{"compound": "a-InGaZnO4 cooled at a rate of 270 × 10¹² K/s", "system": "O atom (neighbours Ga at 1.82 Å (which has 3 O), Ga at 1.84 Å (4 O), Zn at 1.99 Å (4 O); 3.02 Å from the defect) at an O vacancy (charge +1; the missing O was bonded to 1 In, 1 Ga and 1 Zn; nearest metals Zn at 1.7 Å, Ga at 2.1 Å, In at 2.5 Å, Ga at 3.2 Å and Ga at 3.5 Å)", "method": "LAK on r2SCAN geometries", "remark": "not checked against measurements; a learned potential made the glass; this form is never the stable one in HSE06", "A_iso(¹⁷O) [MHz]": -22.2, "oxygen-17 principal hyperfine parameter A of smallest magnitude [MHz]": -11.1, "principal ¹⁷O HFCC (middle in magnitude) [MHz]": -11.3, "largest-magnitude ¹⁷O A-tensor principal component [MHz]": -44.3}